When HfCl4 adsorbed on β-Si3N4(0001) with 6.0 Cl and 6.0 NH per nm² (1.50 nm² cell) is calculated with r2SCAN+rVV10, the supercell dipole moment change due to adsorption, positive when the positive end points to the vacuum is 0.02 e Å, the ZPE correction to the adsorption energy is 0.01 eV and the entropy of adsorption in the harmonic approximation at 250 °C and 1 bar is -157 J/(mol K).